DFT results

Crystal & Space group & Method & ρ$_{calc}$ [g/cm3] & Energy relative to competing phases [meV per atom] & Cohesive energy E$_{c}$ [eV/atom] \\
\hline
AlCd$_{2}$AgO$_{4}$ & Pmn2$_{1}$ & r²SCAN & 6.10 & 88 & 4.13 \\